{"formula": "hydroxyl-covered monoclinic HfO2(-111) with OH densities of 2.3 nm⁻² (terminal) and 2.3 nm⁻² (bridging)", "case": "surface O atom (bonded to 3 Hf, and to Mo of the adsorbate; 1.1 Å below the adsorbate-free surface's top heavy atom) beside the adsorbed product of the step O-H* + MoOCl4 → O-MoOCl3* + HCl, at a coverage of 0.76/nm²", "xc": "r2SCAN+rVV10", "remark": "the product may have lower forms", "d_min(O–Hf) [Å]": 2.18, "longest O–Hf bond length [Å]": 2.34, "d(O–Mo_ads) [Å]": 2.25}
{"formula": "bcc Mo Σ17 (1 -5 5)/(-7 -1 1) asymmetric grain boundary (61.9°) with interstitial O", "case": "position 7 in the MLIP stability order of 60 sites (most stable = 1), coverage of 0.71 solute atoms per nm²", "xc": "DFT (PBEsol)", "remark": "not checked against measurements; the solute changed the boundary's structure", "segregation energy relative to the most stable bulk Mo site (negative = bound) [eV]": -2.30}
{"formula": "OSG (SiCOH) with a Si-CH2-Si to Si-O-Si ratio of 1:3 (Si32C16O48H32 cell)", "case": "one CH4 molecule, at the saddle point, passing through a ring of 11 Si, 5 C and 6 O at one cell's bottleneck, centered 1.43 Å from the nearest atom of the glass before gas insertion, closest approach H to H 1.79 Å", "xc": "r2SCAN+rVV10", "remark": "the glass is a bond-switching model", "7th highest harmonic normal-mode frequency of the gas species with the glass network fixed [1/cm]": 1360, "8th highest harmonic normal-mode frequency of the gas species with the glass network fixed [1/cm]": 1340, "9th highest harmonic normal-mode frequency of the gas species with the glass network fixed [1/cm]": 1320, "10th highest harmonic normal-mode frequency of the gas species with the glass network fixed [1/cm]": 520, "11th highest harmonic normal-mode frequency of the gas species with the glass network fixed [1/cm]": 320, "12th highest harmonic normal-mode frequency of the gas species with the glass network fixed [1/cm]": 290}
{"formula": "reactant complex of the gas-phase reaction Hf(CH3O)(MeCp)2(CH3) + Si(OH)(NH2)3 → Hf(OSi(NH2)3)(CH3O)(MeCp)(CH3) + MeCpH", "case": "singlet; second reactant: a molecular model of a silanol on nitride; surface modeled: silicon nitride; MeCpH: 1-methylcyclopentadiene", "xc": "ωB97X-D3(BJ)", "Hf-C bond length (bond that breaks during the reaction) [Å]": 2.49, "hafnium-carbon bond order from Mayer analysis for the bond that the reaction breaks": 1.68, "H-O bond length (bond that breaks during the reaction) [Å]": 0.98, "hydrogen-oxygen bond order from Mayer analysis for the bond that the reaction breaks": 0.85, "Hf–O distance (bond formed in the reaction) [Å]": 3.95, "MBO of the Hf–O bond that forms in the reaction": 0.05}
{"formula": "amorphous InGaZnO4 of low density (5.24 g/cm³)", "case": "O atom (bonded to 2 Ga and 1 Zn at 1.83 to 1.97 Å), defect-free, quenched sample 5", "xc": "HSE06 on r2SCAN geometries", "remark": "such values missed their lab check; a learned potential made the glass", "electric quadrupole coupling constant C_Q of the O-17 nucleus [MHz]": 4.90}
{"formula": "CHC-covered Si-terminated Mo5Si3(110)", "case": "simulation cell of 1.01 nm² in the surface plane", "xc": "rev-vdW-DF2", "remark": "not checked against measurements; the surface itself rearranges; at best metastable in rev-vdW-DF2; a forced packing, past saturation", "adlayer formation energy per adsorbate at 12.9/nm², with gaseous CH4 and H2 as reference states [eV]": 4.09}
{"formula": "La2Rh7", "sg": "R-3m", "case": "r2SCAN structure", "xc": "HSE06 hybrid DFT", "ρλ along the a axis at constant λ [×10⁻¹⁶ Ω m²]": 10.8, "ρ₀λ product along c (constant mean free path approximation) [×10⁻¹⁶ Ω m²]": 21.8, "resistivity scaling figure of merit ρλ (constant-λ approximation, from orientation-averaged σ) [×10⁻¹⁶ Ω m²]": 13.0}
{"formula": "C_N substitutional defect at the 180° DW on (21-30) in wz-AlN", "case": "IDB*-type domain wall, kink period 2½ cells, stepping by propagation of existing kinks, biaxially strained -2% normal to the polar direction, charge -1, one defect for every 81 Å² of wall", "xc": "HSE06 on r2SCAN+rVV10 geometries", "remark": "not checked against measurements; uncorrected for its images' field, which can attract the wall", "migration barrier for the domain-wall step through the defect, easier direction [eV]": 1.093, "migration barrier for the domain-wall step through the defect, harder direction [eV]": 1.095, "maximum cumulative energy rise as the domain wall passes the defect, easier direction [eV]": 1.366, "ΔE_barrier for the DW to pass the defect, overall, harder direction [eV]": 1.377}
{"formula": "Re2SbO6", "sg": "C2/c", "case": "structure optimized with r2SCAN, axes chosen so that a > c > b", "xc": "r2SCAN meta-GGA", "resistivity scaling figure of merit ρλ (constant-λ approximation, from orientation-averaged σ) [×10⁻¹⁶ Ω m²]": 29.4}
{"formula": "the gas-phase reaction ScF3 → ScF2 + F", "xc": "a collision-limit estimate on CCSD(T)//PBE0-D3(BJ)", "remark": "not checked against measurements", "maximum possible log10 k∞ at 200 °C, k∞ in s⁻¹": -56.3, "maximum possible log10 k∞ at 300 °C, k∞ in s⁻¹": -43.5, "maximum possible log10 k∞ at 400 °C, k∞ in s⁻¹": -34.5}
{"formula": "rock salt AlN with Ga on 8.33% of the cation sites", "case": "stress-free, one quasi-random Al44Ga4N48 cell", "xc": "DFT (PBEsol)", "lattice parameter a [Å]": 4.062}
{"formula": "the gas-phase ion-pair formation e⁻ + SiHCl → SiH⁺ + Cl⁻ + e⁻", "xc": "B2GP-PLYP-D3(BJ)//ωB97X-D3(BJ)", "remark": "not checked against measurements", "thermodynamic energy threshold E_thr at 0 K [eV]": 8.71}
{"formula": "Si substituting for Ni at the Σ9 (221)[1-10] symmetric tilt grain boundary in CsCl-type NiAl", "case": "substituting on the most open Ni site, one solute atom per 0.74 nm²", "xc": "r2SCAN meta-GGA", "remark": "not checked against measurements", "segregation energy relative to a substitutional site in bulk NiAl (negative = favorable segregation) [eV]": -0.99}
{"formula": "bond scission of adsorbed AlHCl that gives AlCl* and H* on cobalt (0001)", "xc": "rev-vdW-DF2", "remark": "this method puts whole depositions too far uphill", "energy of reaction with all species adsorbed separately [eV]": -0.83}
{"formula": "interstitial C at the Si-terminated CoSi2(111)–Ta-terminated WC-type TaN(0001) coincidence boundary", "case": "1 solute per 0.86 nm², 7:12 surface unit cell match, twist angle 10.9°, TaN strain -2.2% and -2.2%", "xc": "r2SCAN meta-GGA", "remark": "this method missed its lab check; an idealized interface, with no sites tried inside the TaN; the conductor would break within itself first", "ΔW_sep per solute atom (Rice-Wang), solute on the CoSi2 fracture surface, negative for embrittlement [eV]": 1.16, "segregation-induced change in W_sep per unit area (solute staying on the CoSi2 fracture surface) [J m-2]": 0.22}
{"formula": "amorphous phase of In-Ga-Zn-O with 1:4:1 cation stoichiometry", "case": "Ga atom (bonded to 5 O; 3.88 Å from the defect) at interstitial H (charge +1; as a hydroxyl; nearest metals Ga at 2.5 Å, In at 2.7 Å, Ga at 2.8 Å, In at 3.1 Å and Ga at 3.2 Å)", "xc": "HSE06 on r2SCAN geometries", "remark": "such values missed their lab check; a learned potential made the glass", "⁷¹Ga quadrupolar coupling constant C_Q [MHz]": -17.2}
{"formula": "single F-for-O substitution in an amorphous oxide with cation composition In:Ga:Zn = 1:2:1", "xc": "HSE06 hybrid DFT", "remark": "a learned potential made the glass; not checked against measurements; some of its traps are shallow in r2SCAN, and may ionise in a larger cell", "site-to-site standard deviation of the +1/-1 thermodynamic transition level [eV]": 0.23}
{"formula": "substitutional Mn on Al sites at the θ-CuAl2 (101)[010] symmetric tilt boundary", "case": "solute coverage 1.08 atoms/nm²", "xc": "r2SCAN meta-GGA", "remark": "not checked against measurements; a lower structure of the clean boundary exists", "lowest segregation energy relative to the same kind of site in bulk CuAl2 (negative if bound) [eV]": -0.13}
{"formula": "Si-rich hydrogenated amorphous silicon nitride (a-SiN:H, 13 at.% H, Si52N56H16 supercell)", "case": "reaction Si-H + H2O → Si-OH + H2 of one molecule with one Si-H bond, at one 1.49 Å bond picked for a low transition state, with the attacked Si bonded to 1 H, 2 N and 1 Si, and the leaving H to 1 Si", "xc": "r2SCAN+rVV10", "remark": "the glass is a bond-switching model", "calculated E_LUMO − E_HOMO at Γ for the starting cell without the molecule [eV]": 2.65, "calculated zone-centre energy gap of the cell before the neighbouring molecule reacts [eV]": 2.73, "calculated supercell bandgap at the Γ point in the transition state [eV]": 2.70, "calculated Γ-point electronic gap of the cell in the reaction's final state [eV]": 2.66}
{"formula": "Ta5 cluster adsorbed on clean TaC(100)", "case": "unreacted adsorbed state", "xc": "RPBE", "remark": "the same calculation in r2SCAN+rVV10 missed its lab check", "energy of the heaped or upright form less the flat-lying form [eV]": -0.12}
{"formula": "pristine W(110)", "case": "reaction Mo(NtBu)2(NMe2)2 → Mo(NtBu)2(NMe2)* + NMe2* (Mo(NtBu)2(NMe2)2 = bis(tert-butylimido)bis(dimethylamido)molybdenum) at a full inhibitor layer of pyridine (bound by pyridine → C5H4N* + ½ H2; 4.7 per nm²), supercell area 1.48 nm², p_gas = 10 Pa", "xc": "transition-state theory on optB88-vdW//r2SCAN+rVV10", "remark": "not checked against measurements; a structure isn't fully relaxed; from a constrained structure, not a true saddle; with estimated vibrations", "log10 of the forward rate constant from the adsorbed state (s⁻¹) at 250 °C": -62.9}
{"formula": "clean Si(001)-2×1, strained by +1.5% in its plane", "case": "neutral C atom on Si's site, periodic cell with a 2.44 nm² cross section", "xc": "r2SCAN+rVV10", "remark": "its k-points omit Γ, so the gap may be too wide", "highest occupied level of the slab (with C in the sixth atomic layer, relative to vacuum) [eV]": -5.25, "lowest unoccupied level of the slab (with C in the sixth atomic layer, relative to vacuum) [eV]": -4.85, "highest occupied level of the slab (with C in the ninth atomic layer, relative to vacuum) [eV]": -5.26, "lowest unoccupied level of the slab (with C in the ninth atomic layer, relative to vacuum) [eV]": -4.85}
{"formula": "monoclinic ZrO2", "sg": "P21/c", "case": "Al on Zr's site, charge -1", "xc": "r2SCAN meta-GGA", "remark": "such values missed their lab check, which had only other elements", "Zr 3d binding energy shift relative to defect-free bulk in the initial-state approximation (single atom 3.1 Å from the defect centre) [eV]": -0.28, "Zr 3d binding energy shift relative to defect-free bulk in the initial-state approximation (single atom 3.3 Å from the defect centre) [eV]": -0.19, "initial-state Zr 3d BE shift vs. the perfect crystal (avg. of 2 atoms, 3.4 Å from defect center) [eV]": -0.18, "zirconium 3d initial-state core-level shift (CLS) in binding energy with respect to the pristine crystal, for the one atom with the lower value among 2 inequivalent types 3.6 Å from the center of the defect [eV]": -0.38, "initial-state chemical shift of the zirconium 3d binding energy, referenced to the perfect lattice, for the atom with the higher value of 2 distinct kinds lying 3.6 Å from the centre of the defect [eV]": -0.29, "Zr 3d binding energy shift relative to defect-free bulk in the initial-state approximation (single atom 3.8 Å from the defect centre) [eV]": -0.37}
{"formula": "polar orthorhombic (Pca21) Hf0.5Zr0.5O2 with Ti on 6.25% of the cation sites", "case": "(111) film at -1% biaxial strain, one quasi-random Hf15Zr15Ti2O64 cell, uniform polarization reversal with oxygen crossing the cation planes, through Pbcm", "xc": "r2SCAN+rVV10", "remark": "not checked against measurements", "ferroelectric switching barrier [meV per formula unit]": 128.5, "energy offset of the reversed-polarization state from the starting state, without dopant migration [meV per formula unit]": -0.9, "Ps along c (ΔP/2) [μC/cm2]": 66.9, "out-of-plane spontaneous polarization [μC/cm2]": 39.5}
{"formula": "free-standing (10-11) film of 2 cation layers cut from hexagonal (P-3m1) La2O3", "case": "indices defined for lattice constants 3.9, 3.9, 6.1 Å, nothing adsorbed", "xc": "one-shot HSE06 on r2SCAN+rVV10 orbitals and geometries", "remark": "not checked against measurements; the film left that phase as it relaxed, and what it became depends on the search; the k-mesh can miss a band edge", "IP (average of both sides) [eV]": 5.71, "electron affinity referenced to the mean vacuum level of the two surfaces [eV]": 1.21, "calculated E_gap (counting any surface states) [eV]": 4.5}
{"formula": "polar orthorhombic (Pca21) ZrO2 with In on 6.25% of the cation sites and Nb on 6.25% of the cation sites", "case": "stress-free, one quasi-random Zr28In2Nb2O64 cell", "xc": "DFT (PBEsol)", "remark": "not checked against measurements", "direction-averaged optical permittivity": 5.60}
{"formula": "*Al(CH3)3 → *Al(CH3)2 + *CH3 on Ru(0001) (CH3 precoverage 5.9 nm⁻²)", "case": "simulation cell of 1.02 nm² in the surface plane", "xc": "harmonic transition-state theory on optB88-vdW//rev-vdW-DF2", "remark": "the same calculation in rev-vdW-DF2 missed its lab check on clean surfaces' barriers; the layer rearranges into a higher form than its reference, and a lower one may exist; may be too fast, as any rise to the separated fragments isn't counted", "base-10 logarithm of the forward reaction rate constant in s⁻¹ at 200 °C": 10.4, "base-10 logarithm of the forward reaction rate constant in s⁻¹ at 300 °C": 11.0, "base-10 logarithm of the forward reaction rate constant in s⁻¹ at 400 °C": 11.4, "log10 of the reactive sticking coefficient at 300 °C, neglecting site blocking by the layer": 0.0}
{"formula": "unsupported 5-cation-layer Hf0.5Zr0.5O2 (-111) slab cleaved from the monoclinic P21/c phase", "case": "hafnium and zirconium occupying alternate planes, 1 HCl added to each face of the 44 Å² cell", "xc": "LDA on r2SCAN+rVV10 geometries", "remark": "not checked against measurements; sensitive to the arrangement of H", "magnitude of the vacuum-level step across the film [eV]": 0.03}
{"formula": "clean copper (111) surface", "case": "ordered monolayer of the sulfonic acid C12H26O3S (R-SO3H → RSO3* + ½ H2, R = dodecyl), grafting density 5.21 molecules/nm², 2 per simulation cell", "xc": "r2SCAN+rVV10 on rev-vdW-DF2 geometries", "remark": "this kind of calculation missed its lab check; such changes were mostly too negative", "Φ_coated − Φ_uncoated [eV]": -0.58}
{"formula": "P63mc 4H-SiC with 6.25% Sn occupancy of the C sublattice (3.0×10²¹ cm⁻³)", "case": "uncharged dopants in a regular array, each on a hexagonal site next to 4 silicon atoms, r2SCAN lattice as before doping, 3m symmetry at the dopant, SOC ignored", "xc": "HSE06 on r2SCAN geometries", "remark": "not checked against measurements; another form is close in energy, and other methods may prefer it; the doped cell is a semimetal", "ΔEV on doping (host-core aligned) [eV]": -0.342, "retained spectral weight at the valence band maximum (VBM) [%]": 70, "Sn contribution to the valence band maximum [%]": 0.5}
{"formula": "ZrO2 in the tetragonal P42/nmc structure with Be replacing 3.12% of the cations, charge-balanced by vacancies on 1.56% of the O sites", "case": "epitaxial constraint: polar phase (111), biaxial strain 0%, orientation of lowest energy for this phase, 1 SQS, Zr31BeO63", "xc": "HSE06 on r2SCAN+rVV10 geometries", "remark": "not checked against measurements", "calculated E_gap (counting any defect levels) [eV]": 5.6}
{"formula": "ZrN", "sg": "Fm-3m", "case": "randomly distributed substitutional Si on Zr sites, 2.9 defects per 100 lattice sites, i.e. 6% of the Zr sublattice", "xc": "DFT (PBEsol)", "N(EF) [states/(eV atom)]": 0.32}